First-principles data

Al<sub>2</sub>TeSe, sheet by PBE+D3(BJ) -> theoretical band gap 1.56 eV
tetragonal HfZrGeSiO<sub>8</sub> (I-4, no. 82), superlattice with a 1 + 1 repeat by PBE (remark: doubtful) -> hole mass (harmonic mean over directions) 1.547 m_e
indium monosulfide, sheet, 2L, parallel, top-layer S over bottom-layer In by PBE+D3(BJ) -> electron affinity 4.70 eV
TaS2, sheet, two layers, parallel, S over a deeper S by LDA -> work function 5.19 eV
trigonal Al<sub>2</sub>AsP (P3m1, no. 156), superlattice with a 3 + 3 repeat by GFN1-xTB (tight binding) -> volume 21.5 Å³ per atom
manganese disulfide, sheet by PBE+D3(BJ) (remark: not the ground state) -> lattice constant a 3.285 Å, mean distance to the nearest neighbour 2.322 Å, height between the outermost atoms 2.680 Å
MoTe2, sheet by r2SCAN -> electron affinity 3.83 eV
GaAl2PAs2 (Imm2) by PET-OMAD-S (machine-learned potential) -> formation energy -0.42 eV per atom